Simulation summary

r2SCAN run on Y8In2Ga (#12) finished: Y–Ga nearest-neighbor distance = 2.96 angstrom, Y–In nearest-neighbor distance = 3.13 angstrom
r²SCAN+U run on Cu2NiGeO4 (#42) finished: Ge–O nearest-neighbor distance = 1.76 angstrom, Ni–O nearest-neighbor distance = 1.95 angstrom, Cu–O nearest-neighbor distance = 2.07 angstrom
r2SCAN run on Ba3Pu2O7 (#139) finished: Pu–O nearest-neighbor distance = 2.20 angstrom, Ba–O nearest-neighbor distance = 2.54 angstrom
r2SCAN run on Sc2MnZn (#123) finished: Sc–Mn nearest-neighbor distance = 2.91 angstrom, Sc–Zn nearest-neighbor distance = 2.91 angstrom